Computed values

hexagonal La2O3 [P-3m1], vacancy of O next to a vacancy of O, charge -2, spin 1, on the O site with 6 La at a mean 2.73 Å and the O site with 4 La at a mean 2.39 Å, about Cs symmetry, nucleus: La with 5 O at 2.35 to 2.88 Å, 3.81 Å from the atom with the most spin, mean of 2 alike by DFT-HSE06 (remark: hardly checked against measurements for such a metal; the orbital term is left out, and may be large; the isotropic part lacks core polarization) -> isotropic hyperfine constant a_iso of ¹³⁹La -4.54 MHz, anisotropic ¹³⁹La hyperfine coupling constant b (A∥ = a + 2b) 8.31 MHz